DFT results

Within MACE-MPA-0 (machine-learned potential), Cu3FeY6 [P-6] is found to have an E_form of -0.1 eV per atom.

Within PBE, C4Cs3KPt2 [P3m1] is found to have an E_form of -0.1 eV per atom.

Within PBE, ordered W0.5Mo0.5O3 [P4/n] (remark: doubtful: it includes the strain energy of another functional's geometry) is found to have an E_form of -2.0 eV per atom.

InBNP [P3m1] was studied in r2SCAN, where its E_form equals -0.2 eV per atom.

Within PBE+D3, AlGaPSb [Pm] is found to have an E_form of -0.3 eV per atom.

Within LDA, ScGaAl2N4 [P4mm] (remark: doubtful: it includes the strain energy of another functional's geometry) is found to have an E_form of -1.4 eV per atom.

Within PBEsol, ordered Zr0.5Ti0.5Cu [Cm] is found to have an E_form of -0.1 eV per atom.

Within r2SCAN, Cs2LiGaF6 [P-3m1] is found to have an E_form of -3.1 eV per atom.

CoSiTi [Pnma] was studied in PBEsol, where its E_form equals -0.9 eV per atom.

ordered Sn0.625Si0.375 [P-43m] was studied in PBE, where its E_form equals 0.1 eV per atom.

A 2D sheet of BiSbSnTe4 [R3m] (1L) was studied in MACE-MPA-0 (machine-learned potential) (remark: doubtful: it includes the strain energy of another functional's geometry), where its E_form equals -0.2 eV per atom.

A sheet of GeSb2S2Te2 [R3m] (1 layer) was studied in r²SCAN+rVV10, where its E_form equals -0.1 eV per atom.

Within PET-MAD-S 1.6+D3(BJ) (machine-learned potential), In2N7Sc5 [C2/m] is found to have an E_form of -1.6 eV per atom.

A 2D sheet of SSc4SeTe4 was studied in r2SCAN (remark: doubtful: it includes the strain energy of another functional's geometry), where its E_form equals -1.4 eV per atom.

A 2D sheet of Hf2S8SnTi [Cm] (1L) was studied in PET-MAD-S 1.6+D3(BJ) (machine-learned potential), where its E_form equals -1.4 eV per atom.

AlGaS3 [R3c] was studied in r²SCAN+D4, where its E_form equals -1.0 eV per atom.

Within LAK, C6Ta5Zr [P-3m1] is found to have an E_form of -0.7 eV per atom.

Within revPBE, SnSi5 [P3m1] (remark: doubtful: it includes the strain energy of another functional's geometry) is found to have an E_form of 0.1 eV per atom.

C4Ta3W [Pm-3m] was studied in r2SCAN, where its E_form equals -0.5 eV per atom.

Within r²SCAN+rVV10, S4SnTi [P2/m] is found to have an E_form of -1.0 eV per atom.

AsLi6O8P [Pm] was studied in PBEsol, where its E_form equals -2.2 eV per atom.

Mg4SnPbO8 [F-43m] was studied in PBEsol+D3(BJ) (remark: doubtful: it includes the strain energy of another functional's geometry), where its E_form equals -2.2 eV per atom.

Cl6Cs2InLi [Fm-3m] was studied in PBEsol, where its E_form equals -1.7 eV per atom.

Within r2SCAN, NaSSbSe [R3m] (remark: doubtful: it includes the strain energy of another functional's geometry) is found to have an E_form of -0.7 eV per atom.